Calculated properties

1. monoclinic Ta2OsIr2NiZn2 (C2): BEEF-vdW (remark: doubtful: it includes the strain energy of another functional's geometry) ΔE relative to the P-4m2 configuration 8.713 meV/atom